CsCdAs (P4/nmm), (100) surface, 11.5 Å film; r²SCAN; γ_surf: 0.38 J m⁻²
RbMoPO5Cl (P4/nmm), (100) surface, 12.9 Å film; MACE-MPA-0 (machine-learned potential); γ_surf: 0.34 J m⁻²
(11-20)-oriented Zn2Ba2O2SeTe surface (P3m1), film thickness 4.2 Å; PBEsol; γ_surf: 0.40 J m⁻²
Nb6Mo5Mn (Immm), (001) surface, 6.7 Å film; HSE06 (remark: doubtful: it includes the strain energy of another functional's geometry); γ_surf: 3.01 J m⁻²
Fe7Co2 (P-3m1), (10-10) surface, 10.3 Å film; PET-OMat-S (machine-learned potential); γ_surf: 2.68 J m⁻²
(10-11)-oriented ZnCu6 surface (R-3), film thickness 8.5 Å; HSE06 (remark: doubtful: it includes the strain energy of another functional's geometry); γ_surf: 1.58 J m⁻²
(0001)-oriented Sn4AgNi2 surface (R-3m), film thickness 8.8 Å; r2SCAN+rVV10; γ_surf: 1.09 J m⁻²
(101)-oriented Nb4BSi surface (P4/mcc), film thickness 7.6 Å; MACE-MPA-0 (machine-learned potential); γ_surf: 2.40 J m⁻²
(11-20)-oriented Ca2RaAs2 surface (P-3m1), film thickness 7.3 Å; HSE06; γ_surf: 0.72 J m⁻²
(11-20)-oriented SnInSc4C2 surface (P-6m2), film thickness 8.3 Å; AM05 (remark: doubtful: it includes the strain energy of another functional's geometry); γ_surf: 1.58 J m⁻²
(010)-oriented Ga2Ag5Ba surface (Immm), film thickness 3.8 Å; HSE06 (remark: doubtful: it includes the strain energy of another functional's geometry); γ_surf: 0.72 J m⁻²
La2Cu2GeSn (P-6m2), (11-20) surface, 8.8 Å film; LDA (remark: doubtful: it includes the strain energy of another functional's geometry); γ_surf: 1.32 J m⁻²
(110)-oriented fluorite-type Sn2Pt surface (Fm-3m), film thickness 6.8 Å; HSE12s+SOC (remark: doubtful: it includes the strain energy of another functional's geometry); γ_surf: 0.76 J m⁻²
(001)-oriented Ga2La3Ge4 surface (C2/m), film thickness 8.5 Å; r2SCAN+SOC (remark: doubtful: it includes the strain energy of another functional's geometry); γ_surf: 0.63 J m⁻²
(110)-oriented ordered Cd0.5Zn0.5Te surface (Pmc2_1), film thickness 11.5 Å; PBEsol+D3(BJ) (remark: doubtful: it includes the strain energy of another functional's geometry); γ_surf: 0.46 J m⁻²
(010)-oriented ordered Mn2Ga0.5Al2.5 surface (C2/m), film thickness 7.9 Å; SevenNet-l3i5 (machine-learned potential); γ_surf: 1.30 J m⁻²
(11-20)-oriented Ni3Si4 surface (R-3m), film thickness 9.0 Å; r2SCAN+rVV10 (remark: doubtful: it includes the strain energy of another functional's geometry); γ_surf: 1.99 J m⁻²
Na4AgCl5 (R-3m), (11-20) surface, 4.0 Å film; PBEsol; γ_surf: 0.28 J m⁻²
LiSrAs (Pnma), (010) surface, 11.2 Å film; HSE06; γ_surf: 0.71 J m⁻²
(11-20)-oriented Cu2NiCo3 surface (P-6m2), film thickness 4.9 Å; HISS (remark: doubtful: it includes the strain energy of another functional's geometry); γ_surf: 1.19 J m⁻²
(010)-oriented LiPoO2Br surface (P2_1/m), film thickness 4.1 Å; r²SCAN; γ_surf: 0.37 J m⁻²
(100)-oriented CuRh2W surface (I4/mmm), film thickness 3.9 Å; r²SCAN; γ_surf: 2.61 J m⁻²
K2HgTe2 (C2/m), (010) surface, 3.5 Å film; r2SCAN+D3(BJ)-ATM; γ_surf: 0.20 J m⁻²
SrMgPt2Sn (I-4m2), (100) surface, 6.5 Å film; r²SCAN; γ_surf: 1.01 J m⁻²